band alignment (HSE06, as a correction to r2SCAN+rVV10) run on Ho₅V₂O₁₂(11-2) surface (space group C2/m) (remark: about 0.3 eV more on a face of like energy; the crystal distorts in a learned potential; 4f levels left out) finished: lower of the electron and hole barrier heights from silicon calculated with HSE06 = -0.31 eV, HSE06 conduction-band discontinuity ΔEC at the lowest-energy face with respect to silicon = -0.31 eV
GGA-PBEsol run on ScTi₉N₉ (space group P-1) finished: G = 173 GPa, Young's modulus of elasticity = 425 GPa
r2SCAN meta-GGA run on Nb₁₅CdB₁₆ (space group Cmm2) finished: density = 7.58 g cm⁻³, ΔE vs. competing phases = 105 meV/atom, cohesive energy Ec = 6.86 eV/atom, DOS at EF = 0.27 per eV per atom
r2SCAN meta-GGA run on Ru₃Ga (space group P4/mmm) finished: ΔHf = -0.04 eV/atom